DFT results

According to PBEsol+D3(BJ), B3 silver(I) bromide has a directionally averaged hole effective mass (harmonic mean) of 0.435 m_0. When AgBr (Fm-3m) is measured, the hole mass is 0.79 m_e (single crystal, polaron mass; one of two values from band anisotropy, cyclotron resonance).
According to GGA-PBEsol, ordered HgBr0.5I0.5 (space group I4mm, tetragonal) has a directionally averaged hole effective mass (harmonic mean) of 0.610 m_0.
According to LDA, antimony sulfide bromide (space group Pnma, orthorhombic) (+2.4% biaxial strain in the (100) plane, other dimensions held) has a directionally averaged hole effective mass (harmonic mean) of 0.649 m_0, a ΔE vs. the undeformed cell of 7.090 meV per atom and an avg. in-plane stress (+ = tension) of 1.733 GPa.
At the PBEsol+D3(BJ) level, α-NaH2N (space group Fddd) shows a directionally averaged hole effective mass (harmonic mean) of 2.190 m_0.
At the GGA-PBE level, Zn3InGaO6 (space group R3m, rhombohedral) (+3% uniaxial strain along [0001], other dimensions held) shows a directionally averaged hole effective mass (harmonic mean) of 0.843 m_0, a ΔE vs. the undeformed cell of 7.308 meV per atom and a uniaxial stress (tension positive) of 6.518 GPa.
At the PBE+D3(BJ) level, ordered Ga0.25Al0.75N (space group Pm, monoclinic) (-3% uniaxial strain along [100]) shows a directionally averaged hole effective mass (harmonic mean) of 0.640 m_0.
At the GGA-PBE level, ordered CdS0.75Se0.25 (space group R3m, rhombohedral) (-1% biaxial strain in the (0001) plane) shows a directionally averaged hole effective mass (harmonic mean) of 0.316 m_0, a ΔE vs. the undeformed cell of 1.827 meV per atom and an avg. in-plane stress (+ = tension) of -0.913 GPa.
According to GLLB-SC, Zn2SO (space group Cm, monoclinic) (+4.5% shear strain between [001] and [100]) (remark: doubtful) has a directionally averaged hole effective mass (harmonic mean) of 0.627 m_0.
At the GGA-PBE level, LiNa2SbI6 (space group P4/m) (remark: doubtful: the gap is so narrow that the bands may be inverted) shows a directionally averaged hole effective mass (harmonic mean) of 0.148 m_0.
According to RPBE, BaPbOS (space group R3m, rhombohedral) (-1% uniaxial strain along [0001]) (remark: doubtful) has a directionally averaged hole effective mass (harmonic mean) of 0.948 m_0.
According to r²SCAN, kyanite (Al2SiO5) (space group P-1, triclinic) (at 4.5 GPa) has a directionally averaged hole effective mass (harmonic mean) of 2.300 m_0.
At the LDA level, GaAl5P3As3 (space group P3m1, trigonal) (+2% biaxial strain in the (0001) plane) shows a directionally averaged hole effective mass (harmonic mean) of 0.267 m_0, a ΔE vs. the undeformed cell of 9.204 meV per atom and an avg. in-plane stress (+ = tension) of 3.395 GPa.
At the GGA-PBEsol level, Cd3BeS3Se (space group P3m1) shows a directionally averaged hole effective mass (harmonic mean) of 0.398 m_0.
According to PBEsol+D3, ordered SnS0.75Se1.25 (space group Cm, monoclinic) has a directionally averaged hole effective mass (harmonic mean) of 0.802 m_0.
At the PBE+D3(BJ) level, W2Mo2S7Se (space group Pm, monoclinic) shows a directionally averaged hole effective mass (harmonic mean) of 0.716 m_0.
According to GFN1-xTB (tight binding), MoSSe (space group P-6m2, hexagonal) (remark: doubtful: it relaxed to a cell whose proportions differ from the given one's by over 8%) has a directionally averaged hole effective mass (harmonic mean) of 1.459 m_0.
At the rev-vdW-DF2 level, GaB3N2P2 (space group R3m) shows a directionally averaged hole effective mass (harmonic mean) of 0.408 m_0.
At the SCAN level, ordered MoS0.5Se1.5 (space group P-6m2, hexagonal) (-1.5% biaxial strain in the (0001) plane) shows a directionally averaged hole effective mass (harmonic mean) of 1.293 m_0.
At the PBE+D3(BJ) level, CdZnTe2 (space group P3m1) (+0.75% biaxial strain in the (0001) plane) shows a directionally averaged hole effective mass (harmonic mean) of 0.197 m_0, a ΔE vs. the undeformed cell of 0.895 meV per atom and an avg. in-plane stress (+ = tension) of 0.608 GPa.
According to GGA-PBEsol, zinc(II) selenide (space group P6422, hexagonal) (remark: doubtful) has a directionally averaged hole effective mass (harmonic mean) of 0.380 m_0. Measurements on ZnSe (zincblende, F-43m) find a hole mass of 0.6 m_e.
According to SCAN, zirconium oxide (space group Pbcn, orthorhombic) has a directionally averaged hole effective mass (harmonic mean) of 2.037 m_0.
According to GGA-PBE, TiSi4C5 (space group R3m, rhombohedral) has a directionally averaged hole effective mass (harmonic mean) of 0.791 m_0.
At the GGA-PBE level, CsNaClI (space group R3m, rhombohedral) (remark: doubtful) shows a directionally averaged hole effective mass (harmonic mean) of 1.305 m_0.
According to GGA-PBEsol, BaCdN2C2S2Cl2 (space group Pm) (on the lattice of BaPbN2C2S2Cl2) has a directionally averaged hole effective mass (harmonic mean) of 3.091 m_0.